{"formula": "tetragonal CoIr₃", "sg": "I4/mmm", "case": "(100) facet, 7.5 Å thick film", "xc": "PET-OMat-S (machine-learned potential)", "surface energy [J/m2]": 2.77}
{"formula": "monoclinic Cu₂Ag₇", "sg": "C2/m", "case": "(100) facet, 4.3 Å thick film", "xc": "DFT (LDA)", "remark": "doubtful", "density of states within about 0.2 eV of the Fermi level [states/eV per atom]": 0.342}
{"formula": "CoPt8", "sg": "I4/mmm", "xc": "vdW-DF2", "net magnetic moment [μB/atom]": 0.40}
{"formula": "1T-PtS₂", "case": "Hf atom occupying a Pt lattice site (Hf_Pt), on 1 of 9 sublattice sites", "xc": "r2SCAN+rVV10", "lattice constant a [Å]": 3.531, "lattice constant c [Å]": 5.436, "mean distance from the doped site to its 6 nearest neighbours [Å]": 2.542, "change in volume per atom [%]": 4.743}
{"formula": "orthorhombic Al₃NiAu₂Zr₂Hf", "sg": "Amm2", "xc": "DFT (LDA)", "density of states within about 0.4 eV of the Fermi level [states/eV per atom]": 0.493}
{"formula": "cubic AgScRb₂F₆", "sg": "Fm-3m", "case": "neutral vacant Rb site (Va_Rb), 30-atom supercell", "xc": "DFT (r2SCAN)", "remark": "doubtful: two programs disagree under PBEsol", "net spin moment of the cell [μB]": 1.005}
{"formula": "Mg3Pd4Sb", "sg": "R-3m", "case": "Ga substituting for Sb, 1 in 4", "xc": "DFT-PBEsol", "density of states within about 0.4 eV of the Fermi level [states/eV per atom]": 0.347}
{"formula": "trigonal SnTiSSe₃", "sg": "P3m1", "case": "neutral Se on the S site (Se_S) (next to 3 Ti), 36-atom supercell", "xc": "CAM-B3LYP", "computed widest gap near the Fermi level [eV]": 3.516, "computed gap between filled and empty levels [eV]": 3.516}